Compound & Symmetry & System & Method & Remark & ⁹¹Zr isotropic hyperfine coupling constant [MHz] \\
\hline
monoclinic HfO2 & P21/c & Ti on Hf's site next to Zr on Hf's site, charge -2, spin 1, about C1 symmetry, nucleus: Zr with 7 O at 1.96 to 2.31 Å, part of the defect, 3.91 Å from the atom with the most spin & PBEsol on HSE06 geometries & hardly checked against measurements for such a metal; the isotropic part is numerically unsure by about 3 MHz; the isotropic part lacks core polarization & 3.10 \\
monoclinic ZrO$_{2}$ & P2$_{1}$/c & Hf-N pair ($\mathrm{Hf_{Zr}}$–$\mathrm{N_{O}}$), charge 0, spin 1/2, on the O site with 3 Zr at a mean 2.09 Å, about C1 symmetry, nucleus: Zr with 6 O at 2.07 to 2.28 Å and 1 N at 2.12 Å, 2.12 Å from the atom with the most spin & HSE06 & this charge is never the stable one; the isotropic part is numerically unsure by about 3 MHz; the isotropic part lacks core polarization & 13.8 \\